| Compound | Space group | Functional | Valence spin splitting [meV] | Valence spin splitting coefficient α [eV Å] | Conduction spin splitting [meV] | Conduction spin splitting coefficient α [eV Å] |
|---|---|---|---|---|---|---|
| Ruddlesden-Popper Ba<sub>2</sub>PbO<sub>4</sub> | I4/mmm | r²SCAN with spin–orbit coupling | 0.00 | 0.00 | 0.00 | 0.00 |